First-principles data

Q: What does r2SCAN give for Cu7O6 [R-3m]?
A: The total magnetic moment per atom is 0.0 μ_B/atom.

Task: estimate the r2SCAN result for rhombohedral titanium vanadium nitride (TiVN₂) [R3̄m].
Answer: total magnetic moment per atom 0.0 μ_B/atom

Task: estimate the r2SCAN result for cubic manganese niobium oxide (MnNbO₃) [Im3̄].
Answer: total magnetic moment per atom 0.8 μ_B/atom

Q: What does r²SCAN+rVV10 give for hexagonal rubidium mercury fluoride (Rb₃HgF₅) [P6₃/mcm]?
A: The total magnetic moment per atom is 0.0 μ_B/atom.

Task: estimate the r2SCAN result for tetragonal thorium iron phosphide (ThFe₂P₂) [I4/mmm].
Answer: total magnetic moment per atom 0.0 μ_B/atom

Q: What does r²SCAN+U give for cubic copper iron oxide (Cu₃Fe₅O₁₂) [Im3̄] (remark: the magnetic order is undecided)?
A: The total magnetic moment per atom is 0.2 μ_B/atom.

Task: estimate the r²SCAN+rVV10 result for monoclinic Na₂H₂S₃O₁₀F₂ [P2/c].
Answer: total magnetic moment per atom 0.0 μ_B/atom

Task: estimate the r2SCAN result for PtRh2O4 [C2/m].
Answer: total magnetic moment per atom 0.0 μ_B/atom

Q: What does r2SCAN give for Na2CuCoF6 [P21/c]?
A: The total magnetic moment per atom is 0.2 μ_B/atom.

Task: estimate the r2SCAN result for hexagonal Ce-Ir-Sn compound CeIrSn [P6̄2m].
Answer: total magnetic moment per atom 0.1 μ_B/atom

Task: estimate the PBE result for tetragonal indium arsenide (InAs) [I4̄2d].
Answer: total magnetic moment per atom 0.0 μ_B/atom

In the lab, BiMnO3 (C2/c) shows a saturation moment per atom of 0.72 μB (monoclinic perovskite).
Task: estimate the r²SCAN+U+rVV10 result for BiMnO3 [C2/c].
Answer: total magnetic moment per atom 0.8 μ_B/atom

Q: What does PBE give for trigonal Mn-Ni-Zn-Ga compound Mn₃NiZnGa [P3m1]?
A: The total magnetic moment per atom is 0.0 μ_B/atom.

Q: What does r2SCAN give for tetragonal yttrium nickel platinum silicide (YNiPtSi₂) [P4/nmm]?
A: The total magnetic moment per atom is 0.0 μ_B/atom.

Q: What does r2SCAN give for MoB2 [P63/mmc]?
A: The total magnetic moment per atom is 0.0 μ_B/atom.

Task: estimate the r2SCAN result for cubic NaBF₄ [P4̄3m].
Answer: total magnetic moment per atom 0.0 μ_B/atom